SrCa₂Zr₂Nb₂O₁₂ (space group R3̄m); PBE; hole mass (harmonic mean over directions) 1.406 m_e